DFT results

At the GGA-PBEsol level, scandium monotelluride [P63/mmc] (under an applied pressure of 1.5 GPa) (remark: without LO-TO splitting) shows a highest optical phonon frequency at Γ of 241 cm^-1.